DFT results

| formula | symmetry | functional | result |
|---|---|---|---|
| C4Mn5V7 | P4/mmm | r²SCAN | formation energy -0.38 eV per atom |
| C3GaN5 | P1 | r2SCAN+rVV10 | calculated band gap 0.00 eV |
| Ag2Ba2Bi2PbTe4 | P-3m1 | r2SCANh | density 6.69 g/cm³; energy above competing phases 59 meV/atom |
| MnPdGa | P63/mmc | r²SCAN | density 8.57 g/cm³; energy above competing phases -31 meV/atom; cohesive energy 3.90 eV/atom; states at Fermi level 0.32 per eV per atom |